Calculated properties

Crystal	Space group	Functional	Volume [Å³/atom]
ordered MgSn0.5Si0.5P2	#82	r²SCAN+rVV10	23
YSc2N3	#59	DFT (PBEsol)	12